compound & system & functional & remark & result \\
\hline
Ar–Hf pair (neutral atoms, isolated) & lowest-lying state found, measured from the free-atom dissociation limit & scalar-relativistic MP2 & not checked against measurements & interaction potential at an internuclear distance of 0.45 Å 2439.9 eV; interaction potential at an internuclear distance of 0.5 Å 1741.7 eV; interaction potential at an internuclear distance of 0.6 Å 950.7 eV; interaction potential at an internuclear distance of 0.7 Å 561.9 eV; interaction potential at an internuclear distance of 0.8 Å 344.2 eV; interaction potential at an internuclear distance of 0.9 Å 214.4 eV \\
K–Bi pair (neutral atoms, isolated) & lowest-lying state found, measured from the free-atom dissociation limit & scalar-relativistic r2SCAN & not checked against measurements; lacks spin-orbit coupling, which matters here & interaction potential at an internuclear distance of 3 Å -0.912 eV \\
Y–Cs pair (neutral atoms, isolated) & lowest-lying state found, measured from the free-atom dissociation limit & scalar-relativistic r2SCAN & not checked against measurements & interaction potential at an internuclear distance of 0.35 Å 8307.4 eV; interaction potential at an internuclear distance of 0.4 Å 5694.6 eV; interaction potential at an internuclear distance of 0.45 Å 4081.2 eV; interaction potential at an internuclear distance of 0.5 Å 3035.5 eV; interaction potential at an internuclear distance of 0.6 Å 1760.8 eV; interaction potential at an internuclear distance of 0.7 Å 1037.0 eV \\
H–Ni pair (neutral atoms, isolated) & lowest-lying state found, measured from the free-atom dissociation limit & scalar-relativistic Hartree-Fock & not checked against measurements & interaction potential at an internuclear distance of 1.2 Å 0.625 eV \\
Ag–Re pair (neutral atoms, isolated) & lowest-lying state found, measured from the free-atom dissociation limit & scalar-relativistic r2SCAN & not checked against measurements & interaction potential at an internuclear distance of 0.9 Å 415.8 eV; interaction potential at an internuclear distance of 1 Å 254.2 eV \\
Ca–Ru pair (neutral atoms, isolated) & lowest-lying state found, measured from the free-atom dissociation limit & scalar-relativistic MP2 & not checked against measurements; far from CCSD(T), as second order isn't enough & interaction potential at an internuclear distance of 1.4 Å 12.12 eV; interaction potential at an internuclear distance of 1.5 Å 5.622 eV; interaction potential at an internuclear distance of 1.6 Å 1.827 eV; interaction potential at an internuclear distance of 1.8 Å -0.712 eV \\
an isolated pair of neutral O and Au atoms & lowest electronic state found, relative to the separate atoms & scalar-relativistic MP2 & not checked against measurements & interaction potential at an internuclear distance of 0.5 Å 964.0 eV; interaction potential at an internuclear distance of 0.6 Å 526.0 eV; interaction potential at an internuclear distance of 0.7 Å 295.6 eV; interaction potential at an internuclear distance of 0.8 Å 171.9 eV; interaction potential at an internuclear distance of 0.9 Å 102.1 eV; interaction potential at an internuclear distance of 1 Å 60.51 eV \\
He–Se pair (neutral atoms, isolated) & lowest-lying state found, measured from the free-atom dissociation limit & scalar-relativistic ωB97M-V & not checked against measurements & interaction potential at an internuclear distance of 1.3 Å 3.290 eV; interaction potential at an internuclear distance of 1.4 Å 2.416 eV; interaction potential at an internuclear distance of 1.5 Å 1.910 eV; interaction potential at an internuclear distance of 1.6 Å 1.621 eV; interaction potential at an internuclear distance of 1.8 Å 1.376 eV; interaction potential at an internuclear distance of 2 Å 0.722 eV \\
Se–Br pair (neutral atoms, isolated) & lowest-lying state found, measured from the free-atom dissociation limit & scalar-relativistic Hartree-Fock & not checked against measurements & interaction potential at an internuclear distance of 0.3 Å 7716.5 eV; interaction potential at an internuclear distance of 0.35 Å 5178.9 eV; interaction potential at an internuclear distance of 0.4 Å 3630.2 eV; interaction potential at an internuclear distance of 0.45 Å 2584.7 eV; interaction potential at an internuclear distance of 0.5 Å 1894.4 eV; interaction potential at an internuclear distance of 0.6 Å 1082.2 eV \\
Be–Kr pair (neutral atoms, isolated) & lowest-lying state found, measured from the free-atom dissociation limit & scalar-relativistic ωB97M-V & not checked against measurements & interaction potential at an internuclear distance of 1.4 Å 9.135 eV; interaction potential at an internuclear distance of 1.5 Å 6.482 eV; interaction potential at an internuclear distance of 1.6 Å 4.723 eV; interaction potential at an internuclear distance of 1.8 Å 2.725 eV; interaction potential at an internuclear distance of 2 Å 1.707 eV; interaction potential at an internuclear distance of 2.2 Å 1.100 eV \\
Ne–Sb pair (neutral atoms, isolated) & lowest-lying state found, measured from the free-atom dissociation limit & scalar-relativistic CCSD(T) & not checked against measurements & interaction potential at an internuclear distance of 1.1 Å 56.62 eV; interaction potential at an internuclear distance of 1.2 Å 35.91 eV; interaction potential at an internuclear distance of 1.3 Å 23.22 eV; interaction potential at an internuclear distance of 1.4 Å 15.38 eV; interaction potential at an internuclear distance of 1.5 Å 10.49 eV; interaction potential at an internuclear distance of 1.6 Å 7.400 eV \\
Ti–Bi pair (neutral atoms, isolated) & lowest-lying state found, measured from the free-atom dissociation limit & scalar-relativistic PBE0 & not checked against measurements & interaction potential at an internuclear distance of 0.7 Å 782.6 eV; interaction potential at an internuclear distance of 0.8 Å 475.2 eV; interaction potential at an internuclear distance of 0.9 Å 302.7 eV; interaction potential at an internuclear distance of 1 Å 199.5 eV \\
Be–Sb pair (neutral atoms, isolated) & lowest-lying state found, measured from the free-atom dissociation limit & scalar-relativistic Hartree-Fock & not checked against measurements & interaction potential at an internuclear distance of 1.5 Å 8.029 eV; interaction potential at an internuclear distance of 1.6 Å 5.376 eV; interaction potential at an internuclear distance of 1.8 Å 2.183 eV; interaction potential at an internuclear distance of 2 Å 0.338 eV; interaction potential at an internuclear distance of 2.2 Å -0.418 eV \\
Si–Ar pair (neutral atoms, isolated) & lowest-lying state found, measured from the free-atom dissociation limit & scalar-relativistic PBE0 & not checked against measurements & interaction potential at an internuclear distance of 1 Å 79.56 eV; interaction potential at an internuclear distance of 1.1 Å 53.08 eV; interaction potential at an internuclear distance of 1.2 Å 34.96 eV; interaction potential at an internuclear distance of 1.3 Å 22.96 eV; interaction potential at an internuclear distance of 1.4 Å 15.11 eV; interaction potential at an internuclear distance of 1.5 Å 10.00 eV \\
Fe–Rh pair (neutral atoms, isolated) & lowest-lying state found, measured from the free-atom dissociation limit & scalar-relativistic MP2 & not checked against measurements; less sure, as one determinant describes the pair poorly & interaction potential at an internuclear distance of 1.5 Å 5.961 eV; interaction potential at an internuclear distance of 1.8 Å -1.056 eV; interaction potential at an internuclear distance of 2 Å -1.523 eV \\
O–Pd pair (neutral atoms, isolated) & lowest-lying state found, measured from the free-atom dissociation limit & scalar-relativistic r2SCAN & not checked against measurements & interaction potential at an internuclear distance of 1.1 Å 23.93 eV; interaction potential at an internuclear distance of 1.2 Å 12.42 eV; interaction potential at an internuclear distance of 1.3 Å 5.396 eV; interaction potential at an internuclear distance of 1.4 Å 1.214 eV; interaction potential at an internuclear distance of 1.5 Å -1.168 eV; interaction potential at an internuclear distance of 1.6 Å -2.428 eV \\